Calculated properties

1. Ba2CaCoCr2F14 [C2/c]: r2SCAN+U density 4.58 g/cm³, energy above competing phases -2 meV/atom
2. Ta4NiGa [P4/mcc]: r2SCAN meta-GGA density 14.60 g/cm³, energy above competing phases -6 meV/atom, cohesive energy 6.84 eV/atom, states at Fermi level 0.50 per eV per atom
3. As4S10 [R3c]: r2SCAN meta-GGA density 2.29 g/cm³, energy above competing phases 232 meV/atom, cohesive energy 2.82 eV/atom
4. orthorhombic Zr₅Ge₂Sb₂ [No. 63]: r2SCAN+rVV10 density 7.68 g/cm³, energy above competing phases 1 meV/atom, cohesive energy 5.78 eV/atom, states at Fermi level 0.37 per eV per atom
5. rhombohedral TlHfTe₂ [No. 166]: r2SCAN meta-GGA density 8.35 g/cm³, energy above competing phases 62 meV/atom, cohesive energy 3.94 eV/atom, states at Fermi level 0.66 per eV per atom
6. tetragonal Cu₂MgGeSe₄ [No. 82]: r2SCAN meta-GGA density 4.95 g/cm³, energy above competing phases 25 meV/atom, cohesive energy 3.51 eV/atom
7. hexagonal GdZnSn [No. 194]: r2SCAN meta-GGA density 7.99 g/cm³, energy above competing phases -68 meV/atom, cohesive energy 3.56 eV/atom
8. tetragonal Y₃ZrPd₁₂ [No. 123]: r2SCAN meta-GGA density 10.05 g/cm³, energy above competing phases 1 meV/atom, cohesive energy 5.08 eV/atom, states at Fermi level 0.25 per eV per atom
9. BaMg2Pb2 [P4/nmm]: r2SCAN meta-GGA density 6.52 g/cm³, energy above competing phases -36 meV/atom, cohesive energy 2.73 eV/atom, states at Fermi level 0.24 per eV per atom [expt.: density 6.5 g/cm³ (CaBe2Ge2 type, measured density)]
10. monoclinic BaPd₂S₄ [No. 11]: r2SCAN meta-GGA density 4.85 g/cm³, energy above competing phases 187 meV/atom, cohesive energy 3.96 eV/atom
11. rhombohedral Ca₃TmRh₈ [No. 160]: r2SCAN meta-GGA density 8.82 g/cm³, energy above competing phases -2 meV/atom, states at Fermi level 0.92 per eV per atom
12. B2 YCd [No. 221]: r2SCAN meta-GGA density 6.40 g/cm³, energy above competing phases -63 meV/atom, cohesive energy 2.99 eV/atom, states at Fermi level 0.82 per eV per atom
13. tetragonal GaTiTaO₆ [No. 102]: r2SCAN meta-GGA density 6.80 g/cm³, energy above competing phases 23 meV/atom, cohesive energy 6.46 eV/atom
14. monoclinic Ca₂Zn₅Ge [No. 11]: r2SCAN meta-GGA density 5.34 g/cm³, energy above competing phases 62 meV/atom, cohesive energy 2.27 eV/atom, states at Fermi level 0.28 per eV per atom
15. orthorhombic Sc₂Zn₃Ga₃ [No. 47]: r2SCAN meta-GGA density 6.25 g/cm³, energy above competing phases 32 meV/atom, cohesive energy 3.08 eV/atom, states at Fermi level 0.38 per eV per atom
16. monoclinic Ba₃Ga₃N₅ [No. 15]: r2SCAN meta-GGA density 5.99 g/cm³, energy above competing phases 8 meV/atom, cohesive energy 4.21 eV/atom [expt.: density 6.004 g/cm³ (monoclinic, calculated from X-ray cell)]
17. tetragonal Y₂BiO₂ [No. 139]: r2SCAN meta-GGA density 6.90 g/cm³, energy above competing phases -64 meV/atom, states at Fermi level 0.12 per eV per atom
18. tetragonal Dy₂O₂IBr [No. 99]: r2SCAN+rVV10 density 7.16 g/cm³, energy above competing phases 5 meV/atom
19. orthorhombic Sm₂InTe [No. 63]: r2SCAN meta-GGA density 7.46 g/cm³, energy above competing phases -18 meV/atom, states at Fermi level 0.48 per eV per atom
20. cubic Tm₃PbC [No. 221]: r2SCAN meta-GGA density 10.88 g/cm³, energy above competing phases -22 meV/atom, states at Fermi level 0.43 per eV per atom
21. orthorhombic CaTi₂O₅ [No. 59]: r2SCAN+rVV10 density 3.58 g/cm³, energy above competing phases 36 meV/atom, cohesive energy 6.71 eV/atom
22. cubic perovskite SrSiO₃: r2SCAN meta-GGA density 5.55 g/cm³, energy above competing phases 278 meV/atom, cohesive energy 5.99 eV/atom [expt.: SrSiO3 (hexagonal SrSiO3): density 3.65 g/cm³ (single crystal)]
23. Dy12Ge5S28 [P1]: HSE06 hybrid DFT density 5.56 g/cm³, energy above competing phases 27 meV/atom [expt.: Dy6Ge2.5S14 (alloy, hexagonal, P63): density 5.59 g/cm³ (calculated from X-ray cell)]
24. wurtzite MgSe: r2SCAN+rVV10 density 3.30 g/cm³, energy above competing phases 14 meV/atom, cohesive energy 3.71 eV/atom [expt.: MgSe (phase not stated): cohesive energy 662 kJ/mol (heats of formation); MgSe (rock salt, Fm-3m): density 4.21 g/cm³]
25. EuSnI4 [P2/m]: r2SCAN meta-GGA density 4.79 g/cm³, energy above competing phases -1 meV/atom, cohesive energy 2.95 eV/atom
26. orthorhombic PdTe₄ [No. 53]: r2SCAN+rVV10 density 7.26 g/cm³, energy above competing phases 68 meV/atom, cohesive energy 3.01 eV/atom, states at Fermi level 0.38 per eV per atom
27. monoclinic Y₃Se₂S₂ [No. 12]: r2SCAN meta-GGA density 4.44 g/cm³, energy above competing phases 10 meV/atom, states at Fermi level 0.30 per eV per atom
28. CsCl-type YSb [Pm-3m]: r2SCAN meta-GGA density 6.37 g/cm³, energy above competing phases 455 meV/atom, cohesive energy 4.28 eV/atom, states at Fermi level 0.51 per eV per atom [expt.: YSb (Fm-3m): density 5.97 g/cm³ (298 K), cohesive energy 911 kJ/mol (heats of formation)]
29. rhombohedral Sc₂N [No. 166]: r2SCAN+rVV10 density 3.63 g/cm³, energy above competing phases 52 meV/atom, cohesive energy 5.87 eV/atom, states at Fermi level 0.74 per eV per atom
30. hexagonal ZrNi₂Be₃ [No. 191]: r2SCAN+rVV10 density 5.86 g/cm³, energy above competing phases -31 meV/atom, cohesive energy 5.02 eV/atom, states at Fermi level 0.55 per eV per atom
31. SbTeI [C2/m]: rev-vdW-DF2 density 5.87 g/cm³, energy above competing phases 10 meV/atom [expt.: SbTeI (orthorhombic): density 5.96 g/cm³ (X-ray density)]
32. orthorhombic NbSi [No. 62]: r2SCAN meta-GGA density 6.54 g/cm³, energy above competing phases 59 meV/atom, cohesive energy 6.13 eV/atom, states at Fermi level 0.54 per eV per atom